DFT results

CaMnSiO4 (Pnma)
functional: DFT-r2SCAN
atomic volume: 12.7 A^3/atom

iron gallium germanide Fe$_{3}$Ga$_{2}$Ge$_{3}$ (P$\bar{4}$n2, #118)
functional: DFT-r2SCAN
calculated density: 7.86 g/cm^3
energy above the lowest-energy combination of other phases: 132 meV per atom
cohesive energy E$_{c}$: 3.86 eV per atom